{"compound": "Ni12Ti2P7", "space_group": "P-6", "method": "r2SCAN", "absorption cross section per particle volume (C_abs/V) for a small sphere immersed in water, 400 to 700 nm [μm²/μm³]": 15, "absorption cross section per particle volume (C_abs/V) for a small sphere immersed in water, 700 to 1350 nm [μm²/μm³]": 5.5}
{"compound": "Zr6In2N", "space_group": "Fm-3m", "method": "r2SCAN", "absorption cross section per particle volume (C_abs/V) for a small sphere immersed in water, 400 to 700 nm [μm²/μm³]": 13, "absorption cross section per particle volume (C_abs/V) for a small sphere immersed in water, 700 to 1350 nm [μm²/μm³]": 6.7}
{"compound": "Au3Ag2Ge", "space_group": "Cmmm", "method": "r2SCAN", "absorption cross section per particle volume (C_abs/V) for a small sphere immersed in water, 400 to 700 nm [μm²/μm³]": 19, "absorption cross section per particle volume (C_abs/V) for a small sphere immersed in water, 700 to 1350 nm [μm²/μm³]": 3.0}
{"compound": "CoNbB4", "space_group": "P6/mmm", "method": "r2SCAN", "absorption cross section per particle volume (C_abs/V) for a small sphere immersed in water, 400 to 700 nm [μm²/μm³]": 13, "absorption cross section per particle volume (C_abs/V) for a small sphere immersed in water, 700 to 1350 nm [μm²/μm³]": 4.3}
{"compound": "GaZnMg3", "space_group": "C2/m", "method": "r2SCAN", "absorption cross section per particle volume (C_abs/V) for a small sphere immersed in water, 400 to 700 nm [μm²/μm³]": 7.5, "absorption cross section per particle volume (C_abs/V) for a small sphere immersed in water, 700 to 1350 nm [μm²/μm³]": 3.1}
{"compound": "Ca2Pd9Bi", "space_group": "P4/mmm", "method": "r2SCAN", "absorption cross section per particle volume (C_abs/V) for a small sphere immersed in water, 400 to 700 nm [μm²/μm³]": 17, "absorption cross section per particle volume (C_abs/V) for a small sphere immersed in water, 700 to 1350 nm [μm²/μm³]": 4.9}
{"compound": "G-phase Ni16Mg6Ge7", "method": "r2SCAN", "absorption cross section per particle volume (C_abs/V) for a small sphere immersed in water, 400 to 700 nm [μm²/μm³]": 23, "absorption cross section per particle volume (C_abs/V) for a small sphere immersed in water, 700 to 1350 nm [μm²/μm³]": 4.6}
{"compound": "CaLaCuGa", "space_group": "F-43m", "method": "r2SCAN", "absorption cross section per particle volume (C_abs/V) for a small sphere immersed in water, 400 to 700 nm [μm²/μm³]": 22, "absorption cross section per particle volume (C_abs/V) for a small sphere immersed in water, 700 to 1350 nm [μm²/μm³]": 7.2}
{"compound": "Au3Pd", "space_group": "Pmmn", "method": "r2SCAN", "absorption cross section per particle volume (C_abs/V) for a small sphere immersed in water, 400 to 700 nm [μm²/μm³]": 21, "absorption cross section per particle volume (C_abs/V) for a small sphere immersed in water, 700 to 1350 nm [μm²/μm³]": 6.2}
{"compound": "Zn5AuPd6", "space_group": "Immm", "method": "r2SCAN", "absorption cross section per particle volume (C_abs/V) for a small sphere immersed in water, 400 to 700 nm [μm²/μm³]": 22, "absorption cross section per particle volume (C_abs/V) for a small sphere immersed in water, 700 to 1350 nm [μm²/μm³]": 5.2}
{"compound": "Au3Y8Te4Se", "space_group": "R-3m", "method": "r2SCAN+rVV10", "absorption cross section per particle volume (C_abs/V) for a small sphere immersed in water, 400 to 700 nm [μm²/μm³]": 17, "absorption cross section per particle volume (C_abs/V) for a small sphere immersed in water, 700 to 1350 nm [μm²/μm³]": 15}
{"compound": "PaIrPd2", "space_group": "P4/mmm", "method": "r2SCAN", "absorption cross section per particle volume (C_abs/V) for a small sphere immersed in water, 400 to 700 nm [μm²/μm³]": 6.8, "absorption cross section per particle volume (C_abs/V) for a small sphere immersed in water, 700 to 1350 nm [μm²/μm³]": 2.5}
{"compound": "Ir3NiMg2Si4", "space_group": "P-4m2", "method": "r2SCAN", "absorption cross section per particle volume (C_abs/V) for a small sphere immersed in water, 400 to 700 nm [μm²/μm³]": 19, "absorption cross section per particle volume (C_abs/V) for a small sphere immersed in water, 700 to 1350 nm [μm²/μm³]": 5.0}
{"compound": "CaBa2B18", "space_group": "P4/mmm", "method": "r2SCAN", "absorption cross section per particle volume (C_abs/V) for a small sphere immersed in water, 400 to 700 nm [μm²/μm³]": 4.6, "absorption cross section per particle volume (C_abs/V) for a small sphere immersed in water, 700 to 1350 nm [μm²/μm³]": 0.09}
{"compound": "Ba2Zn4SnSi3", "space_group": "P4mm", "method": "r2SCAN", "absorption cross section per particle volume (C_abs/V) for a small sphere immersed in water, 400 to 700 nm [μm²/μm³]": 11, "absorption cross section per particle volume (C_abs/V) for a small sphere immersed in water, 700 to 1350 nm [μm²/μm³]": 5.2}
{"compound": "VBiAgO5", "space_group": "C2/c", "method": "r2SCAN", "absorption cross section per particle volume (C_abs/V) for a small sphere immersed in water, 400 to 700 nm [μm²/μm³]": 6.0, "absorption cross section per particle volume (C_abs/V) for a small sphere immersed in water, 700 to 1350 nm [μm²/μm³]": 10}